Simulation summary

Within EAM (force field), Al2Cu3Ti5 [P3m1] is found to have a cell volume per atom of 16.1 Å³ per atom.
Within r2SCAN+D3(BJ), Ga8Se5Te3 [P3m1] (+4.5% isotropic strain within the (0001) plane) is found to have a cell volume per atom of 28.4 Å³ per atom.